First-principles data

Within optB86b-vdW+U+SOC, Y6FeBi2 (space group P-62m) is found to have a density of states within about 0.2 eV of the Fermi energy of 1.024 states/eV per atom, a maximum spin magnetic moment on a single atom of 1.179 μB and a magnitude of the largest atomic orbital magnetic moment of 0.049 μB.
Within HSE06, TaNb3Co2Si4 (space group C2) is found to have a heat of formation of -0.65 eV atom⁻¹.